compound; functional; remark; Hf–Si internuclear separation for the new bond in the first-listed product [angstrom]; Mayer's bond order for the new hafnium-silicon bond in the first-listed product; Hirshfeld charge of Hf in the first product [e]
gas-phase conversion of HfCl4 to Hf(SiCl3)Cl3 via silylation by SiHCl3 with release of HCl; ωB97X-D3(BJ); an atom bridges the metal and another atom in the product; 2.65; 0.76; 0.53